{"formula": "ordered In0.5Ga0.5N(11-20) surface", "sg": "R3m", "case": "6.8 Å slab", "xc": "vdW-DF-cx", "electron affinity [eV]": 4.47}
{"formula": "ZrSSe", "sg": "P-3m1", "case": "freestanding sheet, 2 layers thick", "xc": "DFT-LDA", "electron affinity [eV]": 5.53}
{"formula": "phase III KNO3(11-20) surface", "case": "11.0 Å slab", "xc": "PBE0@PBE", "electron affinity [eV]": 1.96}
{"formula": "ordered Mg0.5Cd0.5O(110) surface", "sg": "P4/mmm", "case": "9.2 Å slab", "xc": "HSE06@PBE", "electron affinity [eV]": 3.62}